First-principles data

At the r²SCAN+rVV10 level, Mg4Zn4P12ON24 (P-43m) shows a mean atomic volume of 12 Å3/atom.
According to r²SCAN, Ta12Nb12In7C12 (R3m) has a mean atomic volume of 15 Å3/atom.